First-principles data

## hydroxylated monoclinic ZrO2(-111) surface bearing 2.3 terminal OH, 2.3 bridging OH and 2.3 H2O per nm², reaction O-H* + WF6 → O-WF5* + HF (first ligand exchange), periodic cell with a 1.33 nm² cross section
HSE06-D3(BJ)//r²SCAN+rVV10 results
calculated thin-slab Eg including surface states prior to reaction: 5.58 eV
slab HOMO energy vs. vacuum before reaction: -7.37 eV
vacuum-referenced LUMO level of the slab prior to the reaction: -1.79 eV
calculated thin-slab band gap with surface states for the product surface after any gaseous product has desorbed: 4.34 eV
vacuum-referenced highest occupied level of the reacted slab once any volatile product has desorbed: -8.02 eV
lowest unoccupied eigenvalue of the final-state slab (E_vac = 0, any gas-phase product removed): -3.68 eV

## a-Si2N2O slab carrying 1.7 NH2, 3.4 OH and 3.4 NH per nm² of surface, etch step (*O)2Si(OH)2 + H2O(g) → (*O)Si(OH)3 + *OH (H2O breaking the Si-O back bond, with a neighbouring group of the surface as the proton's relay; once the site has reacted with 1 H2O), Si site, reactant r(Si-O) = 1.60, 1.63, 1.63, 1.63 Å, rupture of the 1.63 Å bond, A_cell = 1.18 nm²
HSE06-D3(BJ)//r²SCAN+rVV10 results
remark: its edge-sharing tetrahedra may be unusually reactive; one patch of a glass that a learned potential made; one site of one small amorphous model; the surface is metastable, as it has a lower form
calculated HOMO–LUMO gap of the thin slab with the reaction products adsorbed, including surface states: 5.23 eV

## α-cristobalite SiO2(101) slab terminated with Cl at an areal density of 4.9 nm⁻², etch step (*O)3SiCl + Cl2(g) → (*O)2SiCl2 + *OCl (Cl2 breaking the Si-O back bond), periodic slab with a lateral area of 1.63 nm²
HSE06-D3(BJ)//r²SCAN+rVV10 results
calculated Eg of the thin slab before reaction, surface states included: 7.76 eV
slab HOMO energy vs. vacuum before the reaction step: -9.28 eV
E_LUMO − E_vac of the slab before reaction: -1.51 eV
calculated E_gap (thin slab, incl. surface states, TS): 4.94 eV
calculated HOMO–LUMO gap of the thin slab with the reaction products adsorbed, including surface states: 5.26 eV

## unpassivated β-Si3N4 (0001) surface, etch step *Si + *NH2 + HBr(g) → *Si-Br + NH3(g) (HBr turning NH2 into NH3; once the site has reacted with 2 HBr), periodic slab with a lateral area of 1.50 nm²
HSE06-D3(BJ)//r²SCAN+rVV10 results
remark: the surface is metastable, as it has a lower form
calculated Eg of the thin slab before reaction, surface states included: 3.49 eV
slab HOMO energy vs. vacuum before the reaction step: -6.59 eV
E_LUMO − E_vac of the slab before reaction: -3.10 eV
calculated E_gap (thin slab, incl. surface states, TS): 2.40 eV